At the AFQMC on cohesion (against r²SCAN) level, Cl1 K1 O2 in Cmcm, no. 63 shows a ΔE_coh (AFQMC − DFT) of -0.05 eV per atom. According to AFQMC on cohesion (against r²SCAN), BaPb2Cl6 in P-31m has a ΔE_coh (AFQMC − DFT) of 0.11 eV per atom. At the AFQMC on cohesion (against r²SCAN) level, cubic BAs in F-43m shows a ΔE_coh (AFQMC − DFT) of 0.00 eV per atom. At the AFQMC on cohesion (against r²SCAN+rVV10) level, stannite-type Cu₂ZnSiTe₄ shows a ΔE_coh (AFQMC − DFT) of -0.19 eV per atom. At the AFQMC on cohesion (against r²SCAN+rVV10) level, K1 Te2 Y1 in R3̄m, no. 166 shows a ΔE_coh (AFQMC − DFT) of -0.07 eV per atom. According to AFQMC on cohesion (against r²SCAN), Cs1 F3 Na2 in Immm, no. 71 has a ΔE_coh (AFQMC − DFT) of 0.02 eV per atom. At the AFQMC on cohesion (against r²SCAN) level, As2 Ba2 O1 Sr2 in I4/mmm, no. 139 shows a ΔE_coh (AFQMC − DFT) of -0.13 eV per atom. According to AFQMC on cohesion (against r²SCAN+rVV10), Ba1 Li2 Si1 Te4 in I4̄2m, no. 121 has a ΔE_coh (AFQMC − DFT) of -0.10 eV per atom. At the AFQMC on cohesion (against r²SCAN) level, Ba1 Br6 Sn2 in P3̄1m, no. 162 shows a ΔE_coh (AFQMC − DFT) of 0.12 eV per atom. At the AFQMC on cohesion (against r²SCAN+rVV10) level, Al2 Mg1 S2 Se2 in R3̄m, no. 166 shows a ΔE_coh (AFQMC − DFT) of -0.08 eV per atom. At the AFQMC on cohesion (against r²SCAN+rVV10) level, B3 BeSe shows a ΔE_coh (AFQMC − DFT) of -0.15 eV per atom. According to AFQMC on cohesion (against r²SCAN), Br4 Ge1 Sr4 in C2/m, no. 12 has a ΔE_coh (AFQMC − DFT) of -0.03 eV per atom. At the AFQMC on cohesion (against r²SCAN) level, Al1 In3 P4 in P4̄3m, no. 215 shows a ΔE_coh (AFQMC − DFT) of 0.11 eV per atom. At the AFQMC on cohesion (against r²SCAN+rVV10) level, F1 Rb3 Se1 in Pm3̄m, no. 221 shows a ΔE_coh (AFQMC − DFT) of -0.08 eV per atom. At the AFQMC on cohesion (against r²SCAN) level, Cs1 Li1 Mg1 S2 in I4̄m2, no. 119 shows a ΔE_coh (AFQMC − DFT) of 0.06 eV per atom. According to AFQMC on cohesion (against r²SCAN+rVV10), SiTe in Cmc21 has a ΔE_coh (AFQMC − DFT) of -0.06 eV per atom. According to AFQMC on cohesion (against r²SCAN), thortveitite-type Cd₂As₂O₇ in C2/m, no. 12 has a ΔE_coh (AFQMC − DFT) of 0.04 eV per atom. According to AFQMC on cohesion (against r²SCAN+rVV10), α-SnS has a ΔE_coh (AFQMC − DFT) of -0.02 eV per atom. At the AFQMC on cohesion (against r²SCAN+rVV10) level, Sn3S4 in C2/m shows a ΔE_coh (AFQMC − DFT) of -0.03 eV per atom. According to AFQMC on cohesion (against r²SCAN), Ge1 Mg3 N4 Sr1 in Cm, no. 8 has a ΔE_coh (AFQMC − DFT) of -0.01 eV per atom. According to AFQMC on cohesion (against r²SCAN+rVV10), F3 Rb1 Sr1 in R3c, no. 161 has a ΔE_coh (AFQMC − DFT) of -0.12 eV per atom. At the AFQMC on cohesion (against r²SCAN) level, Al1 Ca1 O4 Y1 in I4mm, no. 107 shows a ΔE_coh (AFQMC − DFT) of -0.04 eV per atom. According to AFQMC on cohesion (against r²SCAN), Be3 Te4 Zn1 in I4̄2m, no. 121 has a ΔE_coh (AFQMC − DFT) of -0.01 eV per atom. At the AFQMC on cohesion (against r²SCAN+rVV10) level, B1 Ba1 Na1 O3 in C2/m, no. 12 shows a ΔE_coh (AFQMC − DFT) of -0.18 eV per atom. According to AFQMC on cohesion (against r²SCAN), Cd1 Mg2 O3 in P3̄m1, no. 164 has a ΔE_coh (AFQMC − DFT) of -0.07 eV per atom. According to AFQMC on cohesion (against r²SCAN), Al2 Ca1 S2 Se2 in Ama2, no. 40 has a ΔE_coh (AFQMC − DFT) of 0.04 eV per atom. According to AFQMC on cohesion (against r²SCAN), Si2(CN2)N2 in Aea2 has a ΔE_coh (AFQMC − DFT) of 0.00 eV per atom. At the AFQMC on cohesion (against r²SCAN) level, Ca5 P8 in C2/m, no. 12 shows a ΔE_coh (AFQMC − DFT) of -0.06 eV per atom. At the AFQMC on cohesion (against r²SCAN+rVV10) level, Janus SnSeS in P3m1 shows a ΔE_coh (AFQMC − DFT) of -0.08 eV per atom. According to AFQMC on cohesion (against r²SCAN), B4 C1 in Cm, no. 8 has a ΔE_coh (AFQMC − DFT) of -0.17 eV per atom. According to AFQMC on cohesion (against r²SCAN), As1 Be2 P3 Si2 in C2, no. 5 has a ΔE_coh (AFQMC − DFT) of 0.04 eV per atom. At the AFQMC on cohesion (against r²SCAN) level, chalcopyrite CdGeP₂ shows a ΔE_coh (AFQMC − DFT) of 0.10 eV per atom.